transition-state theory on CCSD(T)//PBE0-D3(BJ) gives the gas-phase reaction SiH3(OSiMe3) → SiH2 + SiMe3(OH) (remark: not checked against measurements) a lg(k∞/s⁻¹) at T = 200 °C of -24.3, a lg(k∞/s⁻¹) at T = 300 °C of -17.6 and a lg(k∞/s⁻¹) at T = 400 °C of -12.9.
LDA on rescaled PBEsol geometries gives the [011]-oriented step edge on the aluminum-terminated (100) face of AlRu (No. 221) (1 ML high, unreconstructed) (remark: not checked against measurements; not resolved from the numerical error) a step-step repulsion strength A (energy per length A/w² at step spacing w) of 284 meV Å.
scalar-relativistic Hartree-Fock gives the Pd + Bi system (two neutral atoms in free space) (lowest electronic state obtained, classical binary collision, repulsive part of the potential only, energy in the centre-of-mass frame) (remark: not checked against measurements) a transport cross-section σ_tr at E = 100 eV of 5.84 Å², a transport cross-section σ_tr at E = 300 eV of 3.86 Å², a transport cross-section σ_tr at E = 1000 eV of 2.21 Å² and a transport cross-section σ_tr at E = 3000 eV of 1.24 Å².
ωB97M-V//ωB97X-D3(BJ) predicts that the gas-phase dissociation YMe3⁻ → YMe2⁻ + CH3 (remark: not checked against measurements) has a ΔE_diss(0 K) of 2.62 eV.
r2SCAN+rVV10 gives monolayer MoS2 with 5.7 O per nm² adsorbed (A = 1.40 nm² per surface cell) (remark: a rebuilt layer, which a real surface needn't reach) a mean atoms-in-molecules (AIM) charge by Bader partitioning for added O with S coordination number 1 of -1.36 e and a d_O-S (avg.), added O bound to 1 S of 1.429 Å.
harmonic transition-state theory on optB88-vdW//rev-vdW-DF2 predicts that CH3NH* -> CH3N* + H* on RhSi(011) with the MnP structure, Si-terminated, in the b < a < c setting (remark: the same calculation in rev-vdW-DF2 missed its lab check on barriers) has a log10 k_f(200 °C) in s⁻¹ of -4.1, a log10 k_f(300 °C) in s⁻¹ of -1.3, a log10 k_f(400 °C) in s⁻¹ of 0.8 and a log10(k_rev/s⁻¹) at 300 °C, per site at unit coverages of 8.1.
PBE0-D3(BJ) predicts that the gas-phase reaction Cu(dmp) → Cu + dmp (dmp: 3-dimethylaminopropyl) (remark: not checked against measurements) has a BDE_298 of 228.7 kJ mol⁻¹ and a ΔS(298 K, 1 bar) for the reaction of 147 J/(mol K).
HSE06 ΔSCF on r2SCAN geometries predicts that a Ga atom (neighbours O at 1.81, 1.84, 1.85 and 1.87 Å; nearest metal Zn at 2.99 Å) in non-crystalline In–Ga–Zn oxide with [In]:[Ga]:[Zn] = 1:3:2 (undefected host, quenched structure no. 4) (remark: not checked against measurements; a learned potential made the glass) has a XPS chemical shift ΔE_b of the Ga 2p level relative to its mean in the defect-free film of -0.56 eV.